Task: estimate the r²SCAN on r²SCAN+rVV10 geometries result for a surface Mo atom (bonded to 10 Mo, and to N of the adsorbate; 0.1 Å above the adsorbate-free surface's top heavy atom) beside the adsorbed product of the step NH3 → NH2* + H* (NH3 dissociates at a bond to H) on pristine molybdenum (110) substrate (at a coverage of 0.89/nm²) (remark: the product may have lower forms).
Answer: Bader effective charge of molybdenum in the ground state 0.26 e and Bader charge on Mo in the core-hole state, including the charge of the hole -0.18 e

Q: What does r²SCAN+rVV10 give for Mo single atom on free-standing 1L 1H-MoS2 with an opposite-face S divacancy at minimum separation, at 4% biaxial tensile strain (at the relaxed adatom position)?
A: The electrons lost by Mo according to Bader charge analysis is 0.20 e, the Hirshfeld spin population of Mo, N↑ − N↓ is 0.25 Bohr magnetons, the N↑ − N↓ is 2 Bohr magnetons and the nearest-neighbour Mo-Mo distance is 2.44 angstrom.